When CrTa5 in #164 is calculated with r²SCAN, the ρ is 15.59 g/cm³, the mean nearest-neighbour distance is 2.775 Å, the lattice constant a is 4.569 Å, the c lattice constant is 5.636 Å and the average distance from the Cr site to its 8 nearest neighbors is 2.784 Å. We ran HSE on InSbO4 in #82 and found that its ρ is 3.519 g/cm³, its mean nearest-neighbour distance is 1.896 Å, its lattice constant a is 5.860 Å, its c lattice constant is 8.261 Å and its average distance from the Sb site to its 4 nearest neighbors is 1.869 Å. Experimentally, InSbO4 (monoclinic) has a density of 6.89 g/cm³. When NbSiBi in P4/nmm is calculated with r²SCAN, the ρ is 9.328 g/cm³, the mean nearest-neighbour distance is 2.744 Å, the lattice constant a is 3.727 Å, the c lattice constant is 8.455 Å and the average distance from the Bi site to its 9 nearest neighbors is 3.168 Å. When MgCa2N6C6O6 in #148 is calculated with HSE, the ρ is 2.771 g/cm³, the mean nearest-neighbour distance is 1.459 Å, the lattice constant a is 6.667 Å, the c lattice constant is 16.65 Å and the average distance from the Ca site to its 9 nearest neighbors is 2.652 Å.